cesium sodium gadolinium chloride double perovskite was studied in r2SCAN+rVV10, where its cesium 5p occupation number per atom equals 6.0, its occupied Cs 5p band centre relative to the VBM equals -5.83 eV, its gadolinium 5d occupation number per atom equals 1.7, its gadolinium 4f occupation number per atom equals 7.1, its occupied Gd 4f band centre relative to the VBM equals -2.67 eV and its chlorine 3p occupation number per atom equals 5.6.
Within r2SCAN+rVV10, tetragonal silver indium telluride (space group P-4m2) is found to have a silver 4d occupation number per atom of 9.9, an occupied Ag 4d band centre relative to the VBM of -3.96 eV, an indium 5s occupation number per atom of 1.1, an occupied In 5s band centre relative to the VBM of -6.28 eV, an indium 5p occupation number per atom of 1.7 and a tellurium 5s occupation number per atom of 1.7.
rhombohedral CaAl2GeO6 (space group R-3) was studied in r²SCAN, where its oxygen 2p occupation number per atom equals 5.1 and its occupied O 2p band centre relative to the VBM equals -2.02 eV.
Within r2SCAN+rVV10, NbOCl3 (space group P-421m) is found to have a niobium 4d occupation number per atom of 2.8, an occupied Nb 4d band centre relative to the VBM of -2.80 eV, an oxygen 2p occupation number per atom of 4.7, an occupied O 2p band centre relative to the VBM of -2.38 eV, a chlorine 3p occupation number per atom of 5.3 and an occupied Cl 3p band centre relative to the VBM of -1.32 eV.